With rev-vdW-DF2//r2SCAN+rVV10, we obtain for the reaction AlCl3(PMe3)* + PMe3(g) → AlCl3(PMe3)2* at a top Al atom (originally bonded to 3 O) on α-Al2O3 (0001), clean surface (1.37 nm² slab cell) (remark: not checked against measurements; a state may be metastable) a reaction energy of ligand uptake of -0.16 eV.
Calculations on the reaction Al(Me2amd)2* + F* + H(Me2amd)(g) → Al(Me2amd)3* + HF(g) (Me2amd = N,N'-dimethylacetamidinate) at a top Al atom (originally bonded to 5 F) on five-coordinate site of α-AlF3(01-12) (1.92 nm² slab cell) with HSE06-D3(BJ)//r2SCAN+rVV10 (remark: not checked against measurements; a state may be metastable) yield a reaction energy of ligand uptake of 0.93 eV.